## tetragonal SnTeS (space group P42mc)
HSE06+D3(BJ) results
electronic DOS in a window of about ±0.4 eV centered on the Fermi energy: 0.104 states/eV per atom
enthalpy of mixing ΔH_mix from the P42/nmc end members SnS2 and SnTe2: 67.08 meV atom⁻¹

## tetragonal Mn2Sc2CSi2 (space group I4/mmm), titanium-on-scandium substitution, substituted fraction x = 1/10
r²SCAN+rVV10 results
electronic DOS in a window of about ±0.4 eV centered on the Fermi energy: 0.655 states/eV per atom
DOS spin polarization near EF: 0.70 %
total magnetic moment per cell: 10.58 μ_B
largest atomic spin magnetic moment: 1.491 μ_B

## trigonal IrMgSrO6 (space group P312), neutral magnesium interstitial, supercell size: 27 atoms
HSE results
remark: doubtful: the run may have ended in a false, metastable or unconverged electronic or spin state
electronic DOS in a window of about ±0.4 eV centered on the Fermi energy: 0.228 states/eV per atom

## tetragonal IrRu2Hf3 (space group P4/mmm)
AM05 results
electronic DOS in a window of about ±0.4 eV centered on the Fermi energy: 0.572 states/eV per atom

## tetragonal IrMgSrGe2 (space group I-4m2), lead-on-germanium substitution, substituted fraction x = 1/10
MVS results
electronic DOS in a window of about ±0.4 eV centered on the Fermi energy: 0.505 states/eV per atom

## Nb2CN (space group P63/mmc), B substituting for C, 1 in 8
GGA-PBEsol results
electronic DOS in a window of about ±0.4 eV centered on the Fermi energy: 0.378 states/eV per atom

## Ge3Si2C (space group P3m1), neutral C-on-Ge antisite (next to 3 Ge and 1 Si), 24-atom cell
DFT-LDA results
electronic DOS in a window of about ±0.4 eV centered on the Fermi energy: 0.129 states/eV per atom

## orthorhombic Ir5Ti6 (space group Cmmm)
vdW-DF3-opt1 results
electronic DOS in a window of about ±0.4 eV centered on the Fermi energy: 0.902 states/eV per atom

## cubic Ir2FeMg (space group Fm-3m), neutral iron monovacancy, supercell size: 32 atoms
DFT-LDA results
electronic DOS in a window of about ±0.4 eV centered on the Fermi energy: 0.763 states/eV per atom
DOS spin polarization near EF: 32.01 %
total magnetic moment per cell: 26.6 μ_B
largest atomic spin magnetic moment: 3.052 μ_B

## Cu4SnSb (space group F-43m)
WC results
electronic DOS in a window of about ±0.4 eV centered on the Fermi energy: 0.322 states/eV per atom

## tetragonal Ag5Pt3 (space group P4/mmm), magnesium-on-silver substitution (site 2 of 3), substituted fraction x = 1/20
GGA-PBEsol results
electronic DOS in a window of about ±0.4 eV centered on the Fermi energy: 0.712 states/eV per atom

## tetragonal Zn8Hf (space group I4/mmm), neutral carbon interstitial, supercell size: 27 atoms
GGA-PBEsol results
electronic DOS in a window of about ±0.4 eV centered on the Fermi energy: 0.319 states/eV per atom

## tetragonal CoWGe2Si2 (space group P4/mmm), gallium-on-silicon substitution, Ga doping level: 25%
HSEsol+SOC results
electronic DOS in a window of about ±0.4 eV centered on the Fermi energy: 0.152 states/eV per atom

## TaW3Se6Te2 (space group P3m1), As substituting for Te (next to 3 Ta), 1 in 6
r²SCAN+D3(BJ) results
electronic DOS in a window of about ±0.4 eV centered on the Fermi energy: 0.242 states/eV per atom

## tetragonal CuSrO2, tin-on-copper substitution, substituted fraction x = 1/8
GGA-PBEsol results
electronic DOS in a window of about ±0.4 eV centered on the Fermi energy: 0.131 states/eV per atom

## trigonal Ti2NbSi2C5 (space group P3m1), nitrogen-on-carbon substitution (next to 3 Si and 1 Ti), substituted fraction x = 1/15
r²SCAN+rVV10 results
electronic DOS in a window of about ±0.4 eV centered on the Fermi energy: 0.332 states/eV per atom